Computed values

When a C atom (in C4H10AlO3; bonded to 2 H, O and C) of the adsorbed product of the step O-AlEt2* + O3 → O-AlEt(CH2CH2-OOOH)* (earlier: AlEt3 monomer binds at O-H and loses Et as C2H6) on hydroxylated α-Al2O3(0001), with 15.3 bridging OH per nm² (coverage 0.73 per nm²) is calculated with HSE06 ΔSCF on r2SCAN+rVV10 geometries (remark: its lab check passed, but had no case like this; the product may have lower forms), the binding energy Eb of the carbon 1s level with respect to the vacuum level of the surface without adsorbates (calibrated to one measured line) is 290.48 eV.
We ran HSE06 ΔSCF on r2SCAN+rVV10 geometries on a C atom (bonded to H, O and 2 C; one of 4 alike) of intact adsorbed Zr(OiPr)4 on α-cristobalite SiO2(101) with 4.9 single silanols per nm² (coverage 0.61 per nm²) (remark: its lab check passed, but had no case like this; at best metastable, as a reacted form is lower) and found that its binding energy Eb of the carbon 1s level with respect to the vacuum level of the surface without adsorbates (calibrated to one measured line) is 291.42 eV.
When a C atom (bonded to 3 H and Pt; C-Pt 2.14 Å) of intact adsorbed Pt(MeCp)Me3 on Ru(0001)-(2×2) with 0.25 ML of O in hcp sites (θ = 0.99 nm⁻²) is calculated with r2SCAN ΔSCF on r2SCAN+rVV10 geometries (remark: its lab check passed, but had no case like this; partly dissociated, with a bond stretched by over 18%), the BE(C 1s) relative to the Fermi edge with single-line experimental calibration is 283.26 eV.
We ran HSE06 ΔSCF on r2SCAN+rVV10 geometries on a C atom (in C4H10Ga; bonded to 2 H, C and Ga; one of 2 alike) of the adsorbed product of the step O-H* + GaEt3 → O-GaEt2* + C2H6 on hydroxylated monoclinic HfO2 (-111) facet with 2.3 terminal OH and 2.3 μ-OH groups per nm² (θ = 0.76 nm⁻²) (remark: its lab check passed, but had no case like this; the product may have lower forms) and found that its binding energy Eb of the carbon 1s level with respect to the vacuum level of the surface without adsorbates (calibrated to one measured line) is 288.80 eV.
When a C atom (bonded to 3 C) of intact adsorbed Ru(EtCp)2 on pristine β-Si3N4(0001) (θ = 0.67 nm⁻²) is calculated with r2SCAN ΔSCF on r2SCAN+rVV10 geometries (remark: its lab check passed, but had no case like this; the surface is metastable, as it has a lower form; partly dissociated, with a bond stretched by over 18%; less sure, as electrons probably drifted into a level that the hole pulls down), the binding energy Eb of the carbon 1s level with respect to the vacuum level of the surface without adsorbates (calibrated to one measured line) is 290.15 eV.
When a C atom (in C4H9O; bonded to 3 H and C; one of 3 alike) of reacted tBuOH (split into C4H9O (on Zr) and H (on O)) on bare monoclinic ZrO2(-111) (coverage 0.75 per nm²) is calculated with PBEsol ΔSCF on r2SCAN+rVV10 geometries (remark: its lab check passed, but had no case like this; other products may be lower), the binding energy Eb of the carbon 1s level with respect to the vacuum level of the surface without adsorbates (calibrated to one measured line) is 289.67 eV.
We ran RPBE ΔSCF on r2SCAN+rVV10 geometries on a C atom (in CH3; bonded to 3 H, and to 2 Cu of the surface) of the adsorbed product of the step AlMe3 → AlMe2* + Me* on bare Cu(110) (coverage 0.93 per nm²) (remark: its lab check passed, but had no case like this; the product may have lower forms) and found that its BE(C 1s) relative to the Fermi edge with single-line experimental calibration is 283.54 eV.
We ran PBEsol ΔSCF on r2SCAN+rVV10 geometries on a C atom (bonded to N and 3 C) of intact adsorbed tBuNH2 on bare Rh(111) (coverage 1.01 per nm²) (remark: its lab check passed, but had no case like this; the hole is probably overscreened in this small cell) and found that its BE(C 1s) relative to the Fermi edge with single-line experimental calibration is 286.27 eV.
When a C atom (bonded to H and 2 C, and to 2 W of the surface) of intact adsorbed RuCp2 on clean W(110) (θ = 0.88 nm⁻²) is calculated with r2SCAN ΔSCF on r2SCAN+rVV10 geometries (remark: its lab check passed, but had no case like this; partly dissociated, with a bond stretched by over 18%), the BE(C 1s) relative to the Fermi edge with single-line experimental calibration is 284.40 eV.
We ran HSE06 ΔSCF on r2SCAN+rVV10 geometries on a C atom (bonded to 3 H and C) of intact adsorbed BuNH2 on hydroxylated anatase TiO2(001), with 4.7 terminal OH per nm² (coverage 0.78 per nm²) (remark: the real surface's full reconstruction is left out; at best metastable, as a reacted form is lower) and found that its binding energy Eb of the carbon 1s level with respect to the vacuum level of the surface without adsorbates (calibrated to one measured line) is 290.27 eV.